Calculated properties

## Si dangling bond (three Si back-bonds) near the interface of SiO2 on Si0.75Ge0.25(001) coherently strained to Si, 0.8 Å into the Si0.75Ge0.25 from interface 2, total charge 0, reaction: Si• + HCl → Si-Cl + H
HISS results
remark: one path at one site in one model; not checked against measurements
reaction energy at infinite separation of reactants and products: 1.14 eV